Relaxed structures from a DFT study of the reaction O-Ti(C5Me5)(OMe)2* + H2O → O-Ti(C5Me5)(OH)(OMe)* + MeOH (co-reactant's ligand exchange; following O-H* + Ti(C5Me5)(OMe)3 → O-Ti(C5Me5)(OMe)2* + MeOH; the grafted Ti is bonded to one O of the surface) on hydroxylated anatase TiO2(001), with 4.7 terminal OH per nm²

They can include metastable forms and reference structures, such as a clean host or a free molecule. Learned potentials proposed many of the starting structures, and made any amorphous part.

A slab (C12H34O81Ti37), relaxed in r2SCAN+rVV10 with the first 63 atoms held:
164
Lattice="11.3252 0 0 0 11.3252 0 0 0 30" pbc="T T F"
H 8.209 0.358 6
H 1.219 0.565 6.51
H 5.074 3.08 6.616
O 7.602 0.597 6.709
H 11.316 2.146 6.725
O 0.296 0.587 6.818
O 3.492 0.589 6.821
H 3.692 1.567 6.768
H 7.426 2.144 6.76
O 11.254 3.138 6.788
O 4.137 3.077 6.883
O 7.269 3.125 6.881
O 0.017 5.879 7.621
O 3.733 5.895 7.627
O 7.56 5.909 7.598
O 11.28 9.149 7.622
O 3.805 9.166 7.598
O 7.571 9.197 7.658
Ti 11.31 4.165 8.206
Ti 3.755 10.856 8.22
Ti 7.536 10.867 8.233
Ti 3.772 4.221 8.28
Ti 7.527 4.213 8.252
Ti 11.322 10.812 8.269
Ti -0.001 7.499 8.414
Ti 3.772 7.538 8.405
Ti 7.549 7.511 8.417
O 9.453 11.131 8.65
O 5.666 11.151 8.643
O 1.91 3.917 8.657
O 9.411 4.004 8.693
O 5.644 4.198 8.778
O 5.663 7.532 8.775
O 9.434 7.519 8.785
O 1.884 7.566 8.78
O 1.871 10.9 8.752
O 3.765 3.738 10.233
O 7.541 3.722 10.218
O 11.323 3.737 10.187
O 7.551 11.246 10.197
O 11.315 11.25 10.237
O 3.781 11.277 10.204
O 3.774 7.502 10.328
O 7.546 7.479 10.333
O 11.324 7.494 10.337
Ti 1.874 3.714 10.639
Ti 9.431 3.734 10.633
Ti 5.655 11.305 10.639
Ti 9.438 11.298 10.65
Ti 5.659 3.75 10.664
Ti 1.887 7.501 10.727
Ti 5.658 7.518 10.728
Ti 9.437 7.51 10.728
Ti 1.89 11.271 10.658
O 1.876 1.839 11.058
O 5.665 1.846 11.06
O 9.434 1.844 11.06
O 1.883 5.615 11.093
O 5.657 5.632 11.125
O 9.435 5.617 11.103
O 1.894 9.389 11.119
O 5.66 9.404 11.093
O 9.427 9.398 11.096
O 5.663 11.301 12.635
O 9.417 11.285 12.613
O 1.887 3.728 12.675
O 5.61 3.728 12.672
O 9.455 3.721 12.67
O 1.88 7.519 12.663
O 5.7 7.516 12.71
O 9.406 7.504 12.704
O 1.894 11.287 12.654
Ti 1.899 9.415 13.042
Ti 9.402 9.403 13.04
Ti 9.423 1.836 13.067
Ti 1.884 1.859 13.092
Ti 5.633 1.852 13.1
Ti 1.879 5.619 13.081
Ti 5.667 5.588 13.114
Ti 9.425 5.574 13.118
Ti 5.711 9.419 13.053
O 3.794 9.405 13.437
O 11.32 9.412 13.432
O 3.747 1.801 13.54
O 11.323 1.799 13.492
O 7.531 1.886 13.492
O 11.316 5.623 13.52
O 3.779 5.659 13.514
O 7.559 9.456 13.478
O 7.537 5.557 13.554
O 9.435 1.515 14.968
O 1.888 6.066 14.961
O 1.896 9.382 14.999
O 5.689 9.466 15.011
O 9.43 9.464 15
O 1.841 1.721 15.084
O 5.645 1.748 15.053
O 5.621 5.603 15.146
O 9.453 5.687 15.103
Ti 0.009 9.411 15.329
Ti 3.805 9.418 15.336
Ti 3.76 1.443 15.541
Ti 11.307 1.408 15.452
Ti 7.536 1.53 15.46
Ti 7.533 5.921 15.548
Ti 0.007 6.074 15.481
Ti 3.764 6.071 15.463
Ti 7.582 9.447 15.477
O 7.455 7.62 15.843
O 3.858 7.748 16.095
O 11.258 7.765 16.108
O 0.014 11.064 16.127
O 3.76 11.064 16.121
O 7.473 11.194 16.056
O 10.944 2.575 16.849
O 7.819 2.591 16.888
H 0.112 4.066 16.94
O 0.395 5.026 16.892
O 3.282 4.983 16.879
O 3.734 2.437 16.996
H 9.988 2.661 17.026
H 3.609 3.425 17.018
H 7.69 3.56 17.045
H 2.308 4.981 17.014
O 7.652 5.177 17.22
O 8.104 9.304 17.549
H 8.566 8.496 17.941
H 8.467 10.119 17.908
H 5.408 4.19 18.001
H 5.903 7.648 18.17
H 4.666 6.416 18.4
O 9.26 7.241 18.597
H 10.84 8.559 18.649
H 11.285 6.847 18.775
Ti 8.402 5.586 18.888
C 5.379 7.051 18.922
H 5.889 2.86 19.039
C 5.498 3.876 19.039
O 9.805 4.497 19.071
C 10.547 7.595 19.075
H 0.414 3.911 19.324
H 4.486 3.846 19.452
H 4.812 7.751 19.543
H 10.525 2.663 19.65
C 10.751 3.728 19.755
C 6.364 4.811 19.807
C 6.308 6.233 19.757
H 7.281 8.805 20.08
H 7.89 2.427 20.154
H 10.545 7.689 20.167
C 7.296 6.738 20.641
C 7.393 4.442 20.713
H 10.773 3.987 20.818
C 7.535 8.179 20.937
C 7.755 3.033 21.053
C 7.975 5.635 21.228
H 8.574 8.374 21.207
H 6.962 2.565 21.642
H 8.676 2.978 21.632
H 6.912 8.505 21.777
H 9.957 6.239 21.867
C 9.06 5.744 22.25
H 9.36 4.764 22.62
H 8.719 6.328 23.11

A slab (C12H34O81Ti37), relaxed in r2SCAN+rVV10 with the first 63 atoms held:
164
Lattice="11.3252 0 0 0 11.3252 0 0 0 30" pbc="T T F"
H 8.209 0.358 6
H 1.219 0.565 6.51
H 5.074 3.08 6.616
O 7.602 0.597 6.709
H 11.316 2.146 6.725
O 0.296 0.587 6.818
O 3.492 0.589 6.821
H 3.692 1.567 6.768
H 7.426 2.144 6.76
O 11.254 3.138 6.788
O 4.137 3.077 6.883
O 7.269 3.125 6.881
O 0.017 5.879 7.621
O 3.733 5.895 7.627
O 7.56 5.909 7.598
O 11.28 9.149 7.622
O 3.805 9.166 7.598
O 7.571 9.197 7.658
Ti 11.31 4.165 8.206
Ti 3.755 10.856 8.22
Ti 7.536 10.867 8.233
Ti 3.772 4.221 8.28
Ti 7.527 4.213 8.252
Ti 11.322 10.812 8.269
Ti -0.001 7.499 8.414
Ti 3.772 7.538 8.405
Ti 7.549 7.511 8.417
O 9.453 11.131 8.65
O 5.666 11.151 8.643
O 1.91 3.917 8.657
O 9.411 4.004 8.693
O 5.644 4.198 8.778
O 5.663 7.532 8.775
O 9.434 7.519 8.785
O 1.884 7.566 8.78
O 1.871 10.9 8.752
O 3.765 3.738 10.233
O 7.541 3.722 10.218
O 11.323 3.737 10.187
O 7.551 11.246 10.197
O 11.315 11.25 10.237
O 3.781 11.277 10.204
O 3.774 7.502 10.328
O 7.546 7.479 10.333
O 11.324 7.494 10.337
Ti 1.874 3.714 10.639
Ti 9.431 3.734 10.633
Ti 5.655 11.305 10.639
Ti 9.438 11.298 10.65
Ti 5.659 3.75 10.664
Ti 1.887 7.501 10.727
Ti 5.658 7.518 10.728
Ti 9.437 7.51 10.728
Ti 1.89 11.271 10.658
O 1.876 1.839 11.058
O 5.665 1.846 11.06
O 9.434 1.844 11.06
O 1.883 5.615 11.093
O 5.657 5.632 11.125
O 9.435 5.617 11.103
O 1.894 9.389 11.119
O 5.66 9.404 11.093
O 9.427 9.398 11.096
O 1.883 11.289 12.65
O 5.642 11.296 12.619
O 9.445 11.29 12.625
O 1.888 3.728 12.675
O 5.67 3.729 12.69
O 9.41 3.726 12.682
O 1.882 7.511 12.665
O 5.678 7.517 12.703
O 9.411 7.506 12.692
Ti 1.881 9.413 13.035
Ti 5.654 9.417 13.027
Ti 9.43 9.409 13.026
Ti 5.645 1.841 13.101
Ti 9.444 1.848 13.098
Ti 1.885 1.855 13.102
Ti 1.877 5.61 13.089
Ti 5.685 5.591 13.128
Ti 9.41 5.587 13.126
O 3.769 9.414 13.424
O 11.317 9.396 13.423
O 7.544 9.459 13.42
O 3.766 1.844 13.538
O 7.546 1.827 13.531
O 11.323 1.844 13.519
O 3.794 5.628 13.535
O 11.307 5.599 13.533
O 7.536 5.622 13.601
O 5.66 1.547 15.027
O 9.441 1.552 15.029
O 1.89 6.053 14.962
O 1.88 9.388 14.987
O 5.659 9.441 14.977
O 9.426 9.395 14.979
O 1.872 1.608 15.053
O 9.436 5.81 15.105
O 5.649 5.729 15.175
Ti 3.767 9.406 15.342
Ti 7.542 9.436 15.333
Ti 11.318 9.375 15.342
Ti 0.005 1.368 15.505
Ti 3.771 1.392 15.531
Ti 7.541 1.419 15.483
Ti 0.007 6.056 15.488
Ti 3.765 6.071 15.468
Ti 7.556 6.053 15.628
O 3.807 7.749 16.107
O 11.309 7.748 16.138
O 7.513 7.773 16.111
O 11.307 11.017 16.142
O 3.751 11.019 16.161
O 7.563 11.059 16.154
O 0.331 4.937 16.834
O 3.808 2.425 16.949
O 7.562 2.541 16.88
H 0.136 3.95 16.92
O 3.296 4.938 16.858
O 11.257 2.43 16.961
H 3.662 3.412 16.981
H 7.575 3.523 16.999
H 2.326 4.914 16.997
O 7.689 5.201 17.209
H 10.599 2.17 17.7
H 5.706 7.433 17.858
H 9.398 9.2 18.057
H 8.723 1.917 18.193
H 5.454 4.059 18.231
H 4.522 6.233 18.371
H 10.971 8.496 18.488
O 9.388 7.218 18.598
C 5.234 6.973 18.729
C 9.908 8.508 18.737
O 9.507 1.912 18.774
Ti 8.408 5.766 18.912
H 9.516 2.835 19.115
H 4.67 7.765 19.232
C 5.627 3.869 19.289
O 9.75 4.537 19.264
H 6.128 2.904 19.368
H 0.365 3.895 19.44
H 0.155 5.657 19.42
H 7.228 9.05 19.551
C 6.227 6.361 19.651
H 4.645 3.77 19.761
C 11.052 4.717 19.778
H 9.785 8.876 19.758
C 6.413 4.971 19.915
C 7.143 7.088 20.444
C 7.183 8.575 20.533
H 7.744 2.721 20.84
H 11.037 4.717 20.873
C 7.444 4.848 20.884
H 6.272 8.94 21.018
H 8.029 8.928 21.122
C 7.915 6.157 21.194
C 7.938 3.577 21.486
H 9.012 3.605 21.672
H 9.741 7.173 21.739
C 8.986 6.512 22.173
H 7.442 3.388 22.443
H 9.497 5.624 22.543
H 8.564 7.031 23.038

A slab (C12H34O81Ti37), relaxed in r2SCAN+rVV10 with the first 63 atoms held:
164
Lattice="11.3252 0 0 0 11.3252 0 0 0 30" pbc="T T F"
H 8.209 0.358 6
H 1.219 0.565 6.51
H 5.074 3.08 6.616
O 7.602 0.597 6.709
H 11.316 2.146 6.725
O 0.296 0.587 6.818
O 3.492 0.589 6.821
H 3.692 1.567 6.768
H 7.426 2.144 6.76
O 11.254 3.138 6.788
O 4.137 3.077 6.883
O 7.269 3.125 6.881
O 0.017 5.879 7.621
O 3.733 5.895 7.627
O 7.56 5.909 7.598
O 11.28 9.149 7.622
O 3.805 9.166 7.598
O 7.571 9.197 7.658
Ti 11.31 4.165 8.206
Ti 3.755 10.856 8.22
Ti 7.536 10.867 8.233
Ti 3.772 4.221 8.28
Ti 7.527 4.213 8.252
Ti 11.322 10.812 8.269
Ti -0.001 7.499 8.414
Ti 3.772 7.538 8.405
Ti 7.549 7.511 8.417
O 9.453 11.131 8.65
O 5.666 11.151 8.643
O 1.91 3.917 8.657
O 9.411 4.004 8.693
O 5.644 4.198 8.778
O 5.663 7.532 8.775
O 9.434 7.519 8.785
O 1.884 7.566 8.78
O 1.871 10.9 8.752
O 3.765 3.738 10.233
O 7.541 3.722 10.218
O 11.323 3.737 10.187
O 7.551 11.246 10.197
O 11.315 11.25 10.237
O 3.781 11.277 10.204
O 3.774 7.502 10.328
O 7.546 7.479 10.333
O 11.324 7.494 10.337
Ti 1.874 3.714 10.639
Ti 9.431 3.734 10.633
Ti 5.655 11.305 10.639
Ti 9.438 11.298 10.65
Ti 5.659 3.75 10.664
Ti 1.887 7.501 10.727
Ti 5.658 7.518 10.728
Ti 9.437 7.51 10.728
Ti 1.89 11.271 10.658
O 1.876 1.839 11.058
O 5.665 1.846 11.06
O 9.434 1.844 11.06
O 1.883 5.615 11.093
O 5.657 5.632 11.125
O 9.435 5.617 11.103
O 1.894 9.389 11.119
O 5.66 9.404 11.093
O 9.427 9.398 11.096
O 1.891 11.289 12.648
O 5.643 11.295 12.619
O 9.439 11.289 12.624
O 1.888 3.727 12.675
O 5.667 3.729 12.691
O 9.411 3.726 12.681
O 1.877 7.512 12.666
O 5.677 7.518 12.703
O 9.418 7.506 12.693
Ti 1.885 9.413 13.036
Ti 5.657 9.417 13.029
Ti 9.429 9.409 13.027
Ti 5.648 1.841 13.101
Ti 9.44 1.848 13.095
Ti 1.889 1.855 13.098
Ti 1.876 5.611 13.09
Ti 5.679 5.592 13.127
Ti 9.414 5.587 13.128
O 3.772 9.407 13.43
O 11.319 9.404 13.423
O 7.545 9.451 13.425
O -0.001 1.841 13.514
O 3.768 1.846 13.542
O 7.544 1.831 13.531
O 3.787 5.627 13.533
O 11.308 5.59 13.54
O 7.536 5.621 13.596
O 5.663 1.531 15.029
O 9.441 1.544 15.022
O 1.888 6.064 14.963
O 1.881 9.406 14.99
O 9.428 9.401 14.978
O 5.664 9.454 14.981
O 1.87 1.597 15.051
O 9.438 5.817 15.104
O 5.64 5.754 15.157
Ti 7.546 9.432 15.343
Ti 11.321 9.383 15.339
Ti 3.771 9.409 15.351
Ti 0.006 1.369 15.49
Ti 3.773 1.388 15.53
Ti 7.542 1.412 15.486
Ti 0.005 6.058 15.498
Ti 3.759 6.081 15.47
Ti 7.549 6.06 15.61
O 3.808 7.757 16.121
O 7.521 7.78 16.126
O 11.31 7.758 16.126
O 3.756 11.019 16.174
O 11.288 11.026 16.155
O 7.589 11.055 16.18
O 3.8 2.432 16.938
O 7.574 2.527 16.883
O 3.301 4.945 16.856
O 0.346 4.957 16.856
O 11.242 2.439 16.95
H 3.657 3.42 16.972
H 7.572 3.516 16.978
H 0.114 3.986 16.965
H 2.332 4.927 17.012
O 7.637 5.151 17.145
H 10.602 2.081 17.634
H 5.772 7.477 17.993
H 9.361 0.403 18.121
H 8.696 1.779 18.156
H 5.447 3.943 18.224
H 9.65 8.963 18.184
H 4.633 6.175 18.342
O 9.447 1.274 18.527
O 9.52 6.959 18.591
H 11.175 8.149 18.586
C 5.306 6.899 18.795
C 10.11 8.199 18.824
Ti 8.445 5.549 18.861
O 9.648 4.203 19.044
H 0.104 3.234 19.347
C 5.613 3.759 19.284
H 6.079 2.778 19.373
H 4.697 7.6 19.374
H 7.44 8.875 19.595
H 0.105 4.964 19.748
C 6.308 6.23 19.67
H 4.627 3.704 19.757
C 10.834 4.044 19.777
C 6.447 4.83 19.9
H 9.992 8.508 19.867
C 7.274 6.901 20.449
H 8.334 2.669 20.628
C 7.371 8.385 20.569
H 10.616 3.788 20.819
C 7.491 4.643 20.845
H 6.473 8.776 21.057
C 8.028 5.923 21.163
H 8.227 8.692 21.167
C 7.908 3.32 21.396
H 9.903 6.863 21.666
H 7.046 2.804 21.826
C 9.138 6.225 22.116
H 8.65 3.43 22.186
H 9.633 5.318 22.459
H 8.761 6.749 22.999

A slab (C12H34O81Ti37), relaxed in r2SCAN+rVV10 with the first 63 atoms held:
164
Lattice="11.3252 0 0 0 11.3252 0 0 0 30" pbc="T T F"
H 8.209 0.358 6
H 1.219 0.565 6.51
H 5.074 3.08 6.616
O 7.602 0.597 6.709
H 11.316 2.146 6.725
O 0.296 0.587 6.818
O 3.492 0.589 6.821
H 3.692 1.567 6.768
H 7.426 2.144 6.76
O 11.254 3.138 6.788
O 4.137 3.077 6.883
O 7.269 3.125 6.881
O 0.017 5.879 7.621
O 3.733 5.895 7.627
O 7.56 5.909 7.598
O 11.28 9.149 7.622
O 3.805 9.166 7.598
O 7.571 9.197 7.658
Ti 11.31 4.165 8.206
Ti 3.755 10.856 8.22
Ti 7.536 10.867 8.233
Ti 3.772 4.221 8.28
Ti 7.527 4.213 8.252
Ti 11.322 10.812 8.269
Ti -0.001 7.499 8.414
Ti 3.772 7.538 8.405
Ti 7.549 7.511 8.417
O 9.453 11.131 8.65
O 5.666 11.151 8.643
O 1.91 3.917 8.657
O 9.411 4.004 8.693
O 5.644 4.198 8.778
O 5.663 7.532 8.775
O 9.434 7.519 8.785
O 1.884 7.566 8.78
O 1.871 10.9 8.752
O 3.765 3.738 10.233
O 7.541 3.722 10.218
O 11.323 3.737 10.187
O 7.551 11.246 10.197
O 11.315 11.25 10.237
O 3.781 11.277 10.204
O 3.774 7.502 10.328
O 7.546 7.479 10.333
O 11.324 7.494 10.337
Ti 1.874 3.714 10.639
Ti 9.431 3.734 10.633
Ti 5.655 11.305 10.639
Ti 9.438 11.298 10.65
Ti 5.659 3.75 10.664
Ti 1.887 7.501 10.727
Ti 5.658 7.518 10.728
Ti 9.437 7.51 10.728
Ti 1.89 11.271 10.658
O 1.876 1.839 11.058
O 5.665 1.846 11.06
O 9.434 1.844 11.06
O 1.883 5.615 11.093
O 5.657 5.632 11.125
O 9.435 5.617 11.103
O 1.894 9.389 11.119
O 5.66 9.404 11.093
O 9.427 9.398 11.096
O 5.663 11.301 12.635
O 9.418 11.285 12.612
O 1.888 3.728 12.675
O 5.609 3.729 12.672
O 9.457 3.721 12.67
O 1.881 7.518 12.663
O 5.701 7.516 12.71
O 9.406 7.504 12.705
O 1.893 11.287 12.655
Ti 1.898 9.415 13.042
Ti 9.401 9.404 13.041
Ti 9.422 1.836 13.067
Ti 1.882 1.859 13.092
Ti 5.63 1.851 13.098
Ti 1.881 5.619 13.082
Ti 5.669 5.587 13.114
Ti 9.427 5.574 13.118
Ti 5.712 9.418 13.053
O 3.794 9.406 13.437
O 11.319 9.412 13.432
O 3.747 1.8 13.539
O 11.324 1.799 13.492
O 7.531 1.887 13.49
O 11.318 5.624 13.52
O 3.781 5.66 13.515
O 7.559 9.458 13.477
O 7.538 5.557 13.554
O 9.436 1.514 14.966
O 1.89 6.061 14.963
O 1.895 9.381 14.999
O 5.688 9.464 15.012
O 9.428 9.467 15.002
O 1.842 1.724 15.084
O 5.645 1.753 15.052
O 5.623 5.604 15.147
O 9.456 5.681 15.103
Ti 0.006 9.411 15.329
Ti 3.803 9.417 15.336
Ti 3.761 1.445 15.541
Ti 11.308 1.409 15.452
Ti 7.536 1.536 15.456
Ti 7.537 5.92 15.547
Ti 0.009 6.071 15.481
Ti 3.767 6.07 15.466
Ti 7.578 9.45 15.477
O 7.463 7.619 15.839
O 3.857 7.747 16.096
O 11.258 7.763 16.105
O 0.018 11.065 16.125
O 3.761 11.065 16.119
O 7.47 11.199 16.05
O 7.824 2.599 16.881
O 10.938 2.573 16.851
O 0.398 5.029 16.898
O 3.286 4.983 16.883
O 3.736 2.436 16.998
H 9.98 2.659 17.019
H 3.612 3.424 17.022
H 7.694 3.567 17.044
H 0.114 4.071 16.955
H 2.312 4.979 17.019
O 7.656 5.182 17.223
O 8.068 9.313 17.552
H 8.406 10.135 17.92
H 5.41 4.186 18.013
H 8.537 8.511 17.952
H 5.876 7.583 18.118
H 4.613 6.409 18.466
O 9.242 7.272 18.598
H 11.275 6.898 18.718
H 10.808 8.607 18.665
Ti 8.398 5.609 18.889
C 5.368 7.045 18.924
H 5.922 2.861 19.043
C 5.513 3.871 19.05
O 9.822 4.551 19.086
C 10.534 7.624 19.061
H 11.085 2.958 19.307
H 4.505 3.823 19.471
H 4.852 7.796 19.529
C 10.828 3.896 19.804
H 0.399 4.525 19.831
C 6.372 4.816 19.814
C 6.305 6.238 19.762
H 7.189 8.822 20.11
H 8.127 2.495 20.196
H 10.556 7.678 20.156
C 7.293 6.752 20.641
C 7.402 4.456 20.721
H 10.509 3.688 20.829
C 7.527 8.194 20.935
C 7.765 3.048 21.066
H 8.581 8.41 21.115
C 7.98 5.654 21.23
H 6.891 2.514 21.446
H 8.538 3.005 21.833
H 10.016 6.136 21.808
H 6.974 8.498 21.83
C 9.077 5.776 22.24
H 9.288 4.819 22.716
H 8.797 6.482 23.025

A slab (C12H32O80Ti37), relaxed in r2SCAN+rVV10 with the first 63 atoms held:
161
Lattice="11.3252 0 0 0 11.3252 0 0 0 30" pbc="T T F"
H 8.209 0.358 6
H 1.219 0.565 6.51
H 5.074 3.08 6.616
O 7.602 0.597 6.709
H 11.316 2.146 6.725
O 0.296 0.587 6.818
O 3.492 0.589 6.821
H 3.692 1.567 6.768
H 7.426 2.144 6.76
O 11.254 3.138 6.788
O 4.137 3.077 6.883
O 7.269 3.125 6.881
O 0.017 5.879 7.621
O 3.733 5.895 7.627
O 7.56 5.909 7.598
O 11.28 9.149 7.622
O 3.805 9.166 7.598
O 7.571 9.197 7.658
Ti 11.31 4.165 8.206
Ti 3.755 10.856 8.22
Ti 7.536 10.867 8.233
Ti 3.772 4.221 8.28
Ti 7.527 4.213 8.252
Ti 11.322 10.812 8.269
Ti -0.001 7.499 8.414
Ti 3.772 7.538 8.405
Ti 7.549 7.511 8.417
O 9.453 11.131 8.65
O 5.666 11.151 8.643
O 1.91 3.917 8.657
O 9.411 4.004 8.693
O 5.644 4.198 8.778
O 5.663 7.532 8.775
O 9.434 7.519 8.785
O 1.884 7.566 8.78
O 1.871 10.9 8.752
O 3.765 3.738 10.233
O 7.541 3.722 10.218
O 11.323 3.737 10.187
O 7.551 11.246 10.197
O 11.315 11.25 10.237
O 3.781 11.277 10.204
O 3.774 7.502 10.328
O 7.546 7.479 10.333
O 11.324 7.494 10.337
Ti 1.874 3.714 10.639
Ti 9.431 3.734 10.633
Ti 5.655 11.305 10.639
Ti 9.438 11.298 10.65
Ti 5.659 3.75 10.664
Ti 1.887 7.501 10.727
Ti 5.658 7.518 10.728
Ti 9.437 7.51 10.728
Ti 1.89 11.271 10.658
O 1.876 1.839 11.058
O 5.665 1.846 11.06
O 9.434 1.844 11.06
O 1.883 5.615 11.093
O 5.657 5.632 11.125
O 9.435 5.617 11.103
O 1.894 9.389 11.119
O 5.66 9.404 11.093
O 9.427 9.398 11.096
O 5.64 11.295 12.622
O 9.427 11.287 12.616
O 1.884 3.728 12.674
O 5.663 3.729 12.692
O 9.418 3.724 12.684
O 1.88 7.514 12.661
O 5.678 7.515 12.701
O 9.426 7.505 12.695
O 1.891 11.292 12.654
Ti 1.887 9.416 13.036
Ti 5.658 9.416 13.03
Ti 9.429 9.407 13.028
Ti 5.642 1.841 13.106
Ti 9.417 1.841 13.085
Ti 1.88 1.861 13.103
Ti 1.886 5.616 13.089
Ti 5.685 5.592 13.129
Ti 9.43 5.584 13.131
O 3.772 9.407 13.429
O 7.545 9.444 13.424
O 11.32 9.414 13.422
O 3.752 1.842 13.547
O 7.533 1.834 13.526
O 11.311 1.825 13.512
O 3.794 5.624 13.535
O 11.321 5.596 13.544
O 7.549 5.623 13.599
O 5.65 1.548 15.032
O 9.427 1.488 14.999
O 1.901 6.105 14.955
O 1.883 9.388 14.987
O 5.661 9.429 14.978
O 9.431 9.419 14.978
O 1.846 1.665 15.076
O 9.459 5.803 15.112
O 5.651 5.76 15.156
Ti 7.546 9.42 15.345
Ti 11.321 9.405 15.338
Ti 3.772 9.412 15.35
Ti 3.761 1.406 15.534
Ti 7.533 1.39 15.495
Ti 11.3 1.393 15.473
Ti 0.025 6.087 15.502
Ti 3.77 6.096 15.472
Ti 7.564 6.049 15.604
O 3.818 7.766 16.139
O 7.544 7.759 16.129
O 11.3 7.777 16.134
O 0.004 11.05 16.135
O 3.741 11.032 16.157
O 7.541 11.027 16.174
O 7.62 2.509 16.856
O 11.06 2.557 16.875
H 0.205 4.038 16.919
O 0.442 5.012 16.876
O 3.309 4.959 16.851
O 3.799 2.442 16.952
H 3.658 3.43 16.975
H 7.581 3.493 16.963
H 2.337 4.959 17.009
O 7.667 5.118 17.134
H 10.204 2.675 17.326
H 5.907 7.45 18.014
H 5.388 3.903 18.342
H 4.803 6.097 18.281
O 9.74 6.671 18.606
H 10.239 8.663 18.629
H 0.267 7.518 18.7
Ti 8.531 5.374 18.827
C 5.441 6.824 18.778
O 9.634 3.899 18.952
C 10.572 7.705 19.042
H 0.075 2.915 19.304
H 7.725 8.688 19.347
H 6.174 2.72 19.371
C 5.671 3.687 19.371
H 4.792 7.477 19.37
H 0.118 4.662 19.604
C 10.826 3.76 19.692
C 6.442 6.154 19.652
H 4.744 3.582 19.944
C 6.536 4.762 19.935
H 10.567 7.773 20.135
C 7.453 6.824 20.382
C 7.637 8.305 20.366
H 8.328 2.561 20.711
H 10.61 3.573 20.749
H 6.77 8.798 20.817
C 7.596 4.577 20.861
H 8.521 8.62 20.917
C 8.179 5.849 21.128
C 7.981 3.27 21.467
H 10.265 5.721 21.718
H 7.124 2.819 21.973
C 9.307 6.111 22.074
H 8.775 3.391 22.204
H 9.433 7.179 22.249
H 9.113 5.643 23.042

A slab (C11H30O80Ti37), relaxed in r2SCAN+rVV10 with the first 63 atoms held:
158
Lattice="11.3252 0 0 0 11.3252 0 0 0 30" pbc="T T F"
H 8.209 0.358 6
H 1.219 0.565 6.51
H 5.074 3.08 6.616
O 7.602 0.597 6.709
H 11.316 2.146 6.725
O 0.296 0.587 6.818
O 3.492 0.589 6.821
H 3.692 1.567 6.768
H 7.426 2.144 6.76
O 11.254 3.138 6.788
O 4.137 3.077 6.883
O 7.269 3.125 6.881
O 0.017 5.879 7.621
O 3.733 5.895 7.627
O 7.56 5.909 7.598
O 11.28 9.149 7.622
O 3.805 9.166 7.598
O 7.571 9.197 7.658
Ti 11.31 4.165 8.206
Ti 3.755 10.856 8.22
Ti 7.536 10.867 8.233
Ti 3.772 4.221 8.28
Ti 7.527 4.213 8.252
Ti 11.322 10.812 8.269
Ti -0.001 7.499 8.414
Ti 3.772 7.538 8.405
Ti 7.549 7.511 8.417
O 9.453 11.131 8.65
O 5.666 11.151 8.643
O 1.91 3.917 8.657
O 9.411 4.004 8.693
O 5.644 4.198 8.778
O 5.663 7.532 8.775
O 9.434 7.519 8.785
O 1.884 7.566 8.78
O 1.871 10.9 8.752
O 3.765 3.738 10.233
O 7.541 3.722 10.218
O 11.323 3.737 10.187
O 7.551 11.246 10.197
O 11.315 11.25 10.237
O 3.781 11.277 10.204
O 3.774 7.502 10.328
O 7.546 7.479 10.333
O 11.324 7.494 10.337
Ti 1.874 3.714 10.639
Ti 9.431 3.734 10.633
Ti 5.655 11.305 10.639
Ti 9.438 11.298 10.65
Ti 5.659 3.75 10.664
Ti 1.887 7.501 10.727
Ti 5.658 7.518 10.728
Ti 9.437 7.51 10.728
Ti 1.89 11.271 10.658
O 1.876 1.839 11.058
O 5.665 1.846 11.06
O 9.434 1.844 11.06
O 1.883 5.615 11.093
O 5.657 5.632 11.125
O 9.435 5.617 11.103
O 1.894 9.389 11.119
O 5.66 9.404 11.093
O 9.427 9.398 11.096
O 5.643 11.297 12.622
O 9.43 11.287 12.619
O 1.882 3.728 12.675
O 5.665 3.729 12.692
O 9.421 3.726 12.684
O 1.878 7.512 12.666
O 5.676 7.517 12.702
O 9.423 7.505 12.695
O 1.889 11.289 12.65
Ti 1.886 9.413 13.036
Ti 5.656 9.418 13.028
Ti 9.425 9.407 13.027
Ti 5.648 1.842 13.108
Ti 9.424 1.844 13.086
Ti 1.88 1.856 13.097
Ti 1.891 5.612 13.09
Ti 5.682 5.592 13.127
Ti 9.42 5.586 13.133
O 3.769 9.412 13.428
O 7.543 9.448 13.421
O 11.318 9.415 13.424
O 3.759 1.841 13.54
O 7.542 1.835 13.532
O 11.315 1.827 13.508
O 3.791 5.631 13.532
O 11.318 5.606 13.548
O 7.545 5.622 13.595
O 9.442 1.508 15.01
O 5.656 1.56 15.037
O 1.901 6.061 14.971
O 1.881 9.379 14.99
O 5.657 9.45 14.974
O 9.428 9.402 14.979
O 1.849 1.627 15.055
O 9.452 5.802 15.116
O 5.643 5.751 15.15
Ti 7.538 9.428 15.342
Ti 11.319 9.393 15.336
Ti 3.77 9.416 15.352
Ti 3.762 1.404 15.522
Ti 7.544 1.404 15.503
Ti 11.309 1.375 15.474
Ti 0.022 6.08 15.494
Ti 3.775 6.098 15.482
Ti 7.551 6.054 15.61
O 3.83 7.767 16.138
O 7.511 7.771 16.117
O 11.303 7.756 16.133
O 11.319 11.032 16.134
O 3.742 11.032 16.159
O 7.553 11.037 16.173
H 0.3 4.002 16.844
O 3.75 2.455 16.921
O 7.642 2.52 16.864
O 11.181 2.53 16.895
O 0.402 5.003 16.903
O 3.346 4.998 16.902
H 3.638 3.445 16.974
H 7.605 3.505 16.977
H 2.387 5.023 17.1
O 7.618 5.132 17.133
H 10.397 2.637 17.463
H 9.317 8.947 17.793
H 5.461 4.032 17.986
H 10.608 4.701 18.337
H 4.791 6.223 18.607
O 9.257 7.063 18.582
C 9.681 8.39 18.662
H 10.774 8.428 18.667
O 9.874 4.286 18.83
Ti 8.468 5.486 18.837
H 5.873 7.605 18.758
H 5.9 2.609 18.913
C 5.575 3.644 18.997
C 5.414 6.777 19.307
H 4.582 3.65 19.454
H 9.301 8.872 19.565
H 7.81 2.018 19.771
C 6.522 4.472 19.786
C 6.432 5.886 19.942
H 4.755 7.219 20.06
C 7.644 4.018 20.524
C 8.139 2.616 20.621
H 9.229 2.591 20.639
H 7.307 8.429 20.62
C 7.479 6.299 20.808
C 8.243 5.148 21.152
C 7.668 7.682 21.328
H 7.774 2.136 21.534
H 10.187 4.4 21.641
H 8.712 7.9 21.555
C 9.454 5.112 22.021
H 9.936 6.089 22.082
H 7.1 7.816 22.254
H 9.195 4.811 23.041
